Simulation summary

ordered Tl₂In₁.₅Ga₀.₅C₃ [Pm] by OFR2 (remark: doubtful: it includes the strain energy of another functional's geometry) => enthalpy of formation 1.11 eV per atom
Ti₂NbZn₃ [P4/mmm], vanadium substituting for Ti, 1 in 8 by DFT (PBEsol) => mean density of states in a window of roughly ±0.4 eV centred on EF 0.842 states/eV per atom, near-EF spin polarization -1.69 %, net spin magnetisation per cell 0.839 Bohr magnetons, highest spin moment of any atom 0.195 Bohr magnetons
V2CAs2 [R-3m], sheet, 1 layer by HSE06+D3(BJ) => work function φ 5.14 eV
Ba₂AuP [Fm3̄m], (110)-oriented surface, 16.5 Å film by DFT (PBEsol) => calculated minimum direct band gap 0.603 eV
Pt₉AlSn₂ [P4/mmm], neutral V(Sn) center, 24-atom cell by DFT-LDA => mean density of states in a window of roughly ±0.4 eV centred on EF 0.634 states/eV per atom
Be3SeS2 [C2/m] by HSE06+D3 => ρ 2.817 g/cc, ⟨dNN⟩ 2.101 Å, lattice parameter a 6.061 Å, lattice constant b 10.50 Å, lattice parameter c 6.306 Å, β (conventional cell) 90.99 degrees
Co₅Cu [Pm] by r2SCAN meta-GGA => mean density of states in a window of roughly ±0.4 eV centred on EF 0.753 states/eV per atom, near-EF spin polarization -65.59 %, highest spin moment of any atom 1.848 Bohr magnetons
iron monoboride (FeB) [Pnma], (001)-oriented surface, 7.9 Å film by WC => work function φ 4.83 eV; vs lab value: FeB (Pnma): work function 3.6 eV
CrAsTe [Pca2₁], (100)-oriented surface, 6.3 Å film by SCAN+rVV10 => electron affinity (EA) 4.76 eV
ordered Mg₀.₈Hg₀.₂Se₀.₂Te₀.₈ [Imm2] by r2SCAN meta-GGA => hole effective mass (harmonic mean over directions) 0.433 m_e, GH 13.91 GPa, Young's modulus (Voigt–Reuss–Hill average) 37.33 GPa, Poisson's ratio νH in the Hill approximation 0.342, polycrystalline longitudinal sound velocity 3.583 km s⁻¹, isotropic aggregate VS 1.757 km s⁻¹
WMn₂Si [P4/mmm], Al(Si) center, 1 in 8 by r2SCAN meta-GGA => calculated electronic gap between occupied and empty levels 0.000 eV
Ga₃N₂P [P31m] by r2SCAN meta-GGA => mean atomic volume 14.1 Å³ per atom
La₆Ag₂Zn [P3̄m1], (101̄0)-oriented surface, 14.1 Å film by DFT (PBEsol) => calculated band gap Eg 0.00 eV
cinnabar (mercury sulfide), Bi(S) center, 1 in 12 by r2SCAN+D3(BJ) => lattice parameter a 4.222 Å, lattice parameter c 9.633 Å, ⟨dNN⟩ (dopant site, 2-fold coordination) 2.731 Å, relative change in volume per atom 4.042 %
Nb5In [P4/mmm], (110) surface, 4.8 Å film by r2SCAN meta-GGA => work function φ 4.48 eV
PtPdCu₆ [P4/mmm], Zn(Pd) center, 1 in 4 by r2SCAN+rVV10 (remark: doubtful: it includes the strain energy of another functional's geometry) => energy of substitution -0.08 eV